Simulation summary

* TiTa₂C₃ (Immm), in the unit cell of HfTa₂C₃: r²SCAN mean nearest-neighbor separation 2.245 Å, mean bond length between the Ti site and its 6 nearest neighbours 2.253 Å
* TiRu₂Al (R-3m), in the unit cell of MnRu₂Al: r²SCAN mean nearest-neighbor separation 2.570 Å, mean bond length between the Ti site and its 8 nearest neighbours 2.575 Å
* Na2HgSe2 (I4/mmm), +1.6% biaxial strain in the (001) plane, other dimensions held: r²SCAN mean nearest-neighbor separation 2.675 Å, distance from sodium to the closest atom in its first coordination shell 3.039 Å, d_max from Na to its first coordination shell 3.061 Å
* SnTiSi2O7 (C2), on the lattice of SnZrSi2O7: r²SCAN mean nearest-neighbor separation 1.729 Å, mean bond length between the Ti site and its 6 nearest neighbours 2.046 Å
* WMoSiGe₃ (Cm), +1% uniaxial deformation along [100], cell otherwise fixed: r²SCAN mean nearest-neighbor separation 2.644 Å, distance from germanium to the closest atom in its first coordination shell 2.625 Å, d_max from Ge to its first coordination shell 2.770 Å
* La3YBi4 (Cmmm), +4.5% shear strain between [100] and [001]: r²SCAN mean nearest-neighbor separation 3.203 Å, distance from lanthanum to the closest atom in its first coordination shell 3.217 Å, d_max from La to its first coordination shell 3.418 Å
* Al₂SeSBr₂ (P-1), in the unit cell of Al₂SeSCl₂: HSE06+D3 mean nearest-neighbor separation 2.279 Å, average distance from the Br site to its first coordination shell 2.244 Å
* LaSc₂AlN₄ (R3m), in the unit cell of YSc₂AlN₄: r²SCAN mean nearest-neighbor separation 2.211 Å, mean bond length between the La site and its 6 nearest neighbours 2.464 Å
* ScInN₂ (P4/nmm), (001) in-plane biaxial strain of +1.5%, no out-of-plane cell relaxation: r²SCAN mean nearest-neighbor separation 2.258 Å, distance from nitrogen to the closest atom in its first coordination shell 2.204 Å, d_max from N to its first coordination shell 2.342 Å
* CaMg₃La₂ (P4/mmm), in the unit cell of SrMg₃La₂: r²SCAN mean nearest-neighbor separation 3.500 Å, mean bond length between the Ca site and its 14 nearest neighbours 3.762 Å
* Cu₂HgSnS₄ (I-42m), -2.4% uniaxial deformation along [100], cell otherwise fixed: r²SCAN mean nearest-neighbor separation 2.337 Å, distance from sulfur to the closest atom in its first coordination shell 2.286 Å, d_max from S to its first coordination shell 2.549 Å
* Ga3AsSb2 (P3m1), on the lattice of Al3AsSb2: r²SCAN mean nearest-neighbor separation 2.566 Å, mean bond length between the Ga site and its 4 nearest neighbours 2.608 Å